Calculations on BiGa3Se4Te2 (Cm, monoclinic) with r²SCAN+rVV10 yield a mean distance from the Ga site to its 6 nearest neighbours of 2.926 Å.
Calculations on ordered Sc0.25Ga0.25Al0.5N (P2/m, monoclinic) with r²SCAN yield a mean distance from the Ga site to its 6 nearest neighbours of 2.143 Å.
Calculations on GaO4V (C2/m, monoclinic) with r²SCAN yield a mean distance from the Ga site to its 6 nearest neighbours of 1.973 Å.